First-principles data

Task: estimate the r2SCAN result for AlH3 (Cmcm).
Answer: hole mass (along b) 0.58 m_e, hole mass (along a) 1.4 m_e and hole mass (along c) 2.8 m_e

Q: What does r2SCAN give for SrIr2Al2 (#129)?
A: The colour CIELAB (L*) is 80, the colour CIELAB (a*) is 0.00, the colour CIELAB (b*) is 1 and the colour CIELAB (C*) is 1.